Calculated properties

LAK ΔSCF on r2SCAN geometries run on melt-quenched amorphous InGaZnO4 (quench rate 270 K/ps), Zn atom (neighbours O at 1.86, 1.87, 1.94 and 2.34 Å; nearest metal In at 3.03 Å), defect-free quenched configuration #8 (remark: not checked against measurements; a learned potential made the glass) finished: Zn 2p core-level binding energy shift relative to the Zn average in the defect-free film = -0.16 eV